According to LAK on r2SCAN geometries, an O atom (bonded to 1 Ga and 2 Zn; to 1 In, 1 Ga and 2 Zn without the defect; 3.24 Å from the defect) at interstitial H (charge -1; as a hydroxyl; nearest metals Ga at 2.4 Å, Zn at 2.6 Å, In at 3.0 Å, Ga at 3.1 Å and Ga at 3.5 Å) in amorphous In-Ga-Zn oxide (In:Ga:Zn = 1:2:1) (remark: such values missed their lab check; a learned potential made the glass; it may ionize in a larger cell; metals trap two of the electrons, and in HSE06 such forms are almost never as stable as charge +1) has a ¹⁷O QCC (C_Q) of 5.25 MHz.